First-principles data

tetragonal magnesium molybdate (MgMoO4) (I4_1/a, #88) by r2SCAN → CBM effective mass 1.36 m_0
TaNbS5 (P4/nmm) by PBEsol → bulk modulus K 48 GPa
cubic AgMg2Ni (Fm-3m, #225) by LDA → bulk modulus K 97 GPa
monoclinic ordered SnS0.5Se0.5Te (C2, #5), C2 chemical order, 50% hetero-pairs by B3PW91 (remark: doubtful: it includes the strain energy of another functional's geometry) → ΔE relative to the C2 ordered structure (100% unlike pairs) 8.419 meV per atom
tetragonal Fe2MnNi2Pd (P4mm, #99) by PBEsol → bulk modulus K 177 GPa
tetragonal BaBiCaF (P4/nmm, #129) by HSE06 → crystallographic density Dx 5.467 g/cm3, mean NN distance 2.956 Å, unit cell dimension a 4.988 Å, length of lattice vector c 9.898 Å, Ca-site bond length averaged over the 8 nearest neighbours 3.355 Å
orthorhombic LiMnS4Zr (Imma, #74) by PET-OMat-S (machine-learned potential) (remark: doubtful: it relaxed to a cell whose proportions differ from the given one's by over 8%) → volume 20 A^3/atom
monoclinic K2Li2O4Rh (C2/m, #12) by PBEsol → unit cell dimension a 11.64 Å, lattice constant b 3.238 Å, length of lattice vector c 5.927 Å, crystallographic density Dx 4.066 g/cm3, mean NN distance 2.052 Å, cell angle beta (conventional cell) 108.7 °
rhombohedral perovskite potassium metaniobate, biaxially strained by -3% in the (11-20) plane by WC → CBM effective mass 0.40 m_0
SrCuCd2F8 (Cmmm) by MACE-MPA-0 (machine-learned potential) (remark: without LO-TO splitting) → top zone-centre optical mode 410 cm^-1
tetragonal AlAuCuInTe4 (I-4, #82), biaxially strained by -0.8% in the (110) plane by HSE06 → lattice strain perpendicular to the (110) planes 0.641 %
hexagonal CuSeTeV6 (P-6, #174), using the Ti6CuTeSe cell parameters by rMS-RPBEl → electronic DOS in a window of about ±0.2 eV centered on the Fermi energy 0.988 states/eV per atom
monoclinic ordered Mg3Pd4Sb0.5As0.5 (P2/m, #10), biaxially strained by -0.5% in the (001) plane by r2SCAN → first-shell As bond distance (max.) 2.716 Å, lattice strain perpendicular to the (001) planes 0.375 %
cubic Ni7V (Fm-3m, #225), biaxially strained by +1% in the (001) plane by PET-OMat-S (machine-learned potential) → strain energy per atom 1.553 meV per atom, average in-plane stress (σxx + σyy)/2 (tensile > 0) 2.236 GPa
orthorhombic B4VW (Pmmm, #47), uniaxial strain ∥ [100]: -1% by PBEsol → volume 8 A^3/atom
cubic Ge2Rh (Fm-3m, #225) by PET-OMat-S (machine-learned potential) → bulk modulus K 119 GPa
tetragonal FeRh (I4_1/amd, #141) by LDA → magnetization M 1.5 Bohr magnetons per atom [measured: FeRh (CsCl-type, Pm-3m): saturation moment per atom 1.85 μB (polycrystal, 52.0 at.% Rh; high-temperature ferromagnetic phase, extrapolated to 0 K, magnetization)]
monoclinic CuHg2InS4 (Cm, #8), biaxially strained by -1.2% in the (100) plane by PBEsol → theoretical band gap 0.0 eV
rhombohedral HfS6SnTi (R-3, #148) by rev-vdW-DF2 → volume 22 A^3/atom
Mn2SnPb3 (Fmm2) by v2-sregTM → magnetization M 1.0 Bohr magnetons per atom
Pt5ZnAl2 (Cmmm) by HSE06 → electronic DOS in a window of about ±0.2 eV centered on the Fermi energy 0.122 states/eV per atom
CeSF (P4/nmm), +0.75% biaxial strain in the (001) plane by PET-OMat-S (machine-learned potential) → strain energy per atom 0.839 meV per atom, average in-plane stress (σxx + σyy)/2 (tensile > 0) 0.932 GPa
triclinic CaMgSe4Zn2 (P1, #1) by MACE-MPA-0 (machine-learned potential) → ΔHf -1.1 eV per atom
SrCo2Mn2O8 (R-3) by PBE+U → ΔHf -1.7 eV per atom
ordered SnSe0.75Te0.25, 2D slab, ε_biax = +0.75% in plane by GW (G0W0 from r2SCAN) → theoretical direct gap Eg,dir 2.175 eV
hexagonal BaBiLi (P6_3/mmc, #194), [0001], [1-100] shear strain component = +5.4% by HSE06 → theoretical band gap 1.1 eV
rhombohedral Pb4Se5Sn (R-3m, #166) by r2SCAN → volume 29 A^3/atom
hexagonal AlAu2Zr (P6_3/mmc, #194), ε_biax = -2.4% in the (0001) plane, all other strains zero by EAM (force field) → strain energy per atom 15.50 meV per atom, average in-plane stress (σxx + σyy)/2 (tensile > 0) -5.622 GPa
3R-silver indium oxide, ε_biax = -3% in the (11-20) plane, all other strains zero by PET-OMAD-S+D3(BJ) (machine-learned potential) → strain energy per atom 30.38 meV per atom, average in-plane stress (σxx + σyy)/2 (tensile > 0) -12.19 GPa
orthorhombic ordered Sn0.5Ge0.5InP2 (Fmm2, #42), biaxially strained by -3% in the (001) plane by PET-OMAD-S (machine-learned potential) → volume 23 A^3/atom
Pb4SSe2Te (I-4m2) by PBEsol → volume 29 A^3/atom
monoclinic BiBrCaSe2 (C2/m, #12), biaxially strained by +0.75% in the (001) plane by HSE06 → theoretical band gap 2.2 eV